We ran r2SCANh on tetragonal Cd$_{5}$S$_{2}$Se$_{2}$Te in #119 (+1.5% biaxial strain parallel to (100)) and found that its computed band-gap energy is 1.3 eV.

When cubic K$_{3}$Bi in #225 (-1% uniaxial strain parallel to [110]) is calculated with rev-vdW-DF2 (remark: without LO-TO splitting), the ω$_{max}$(Γ) is 114 cm-1.